isolated Ti adatom on Ta(100) by r²SCAN+rVV10 => nearest-neighbour distance to Ta at the saddle point for the most facile hop 2.51 angstrom, saddle-point height over the outermost atom of the clean surface, lowest-energy hopping path 1.28 angstrom, Bader charge in the transition state (TS) of the easiest hop 0.48 e, adatom local spin magnetic moment, magnitude, by Hirshfeld analysis at the saddle of the minimum-barrier hop 0.74 μ_B